{"formula": "Ta₂Se", "sg": "P4/nmm", "xc": "Ziman's formula (on r2SCAN's electron-phonon coupling, with PBEsol's spin-orbit correction)", "d ln ρe-ph/dT at T = 300 K (r2SCAN, SOC-corrected where applicable) [% per K]": 0.351}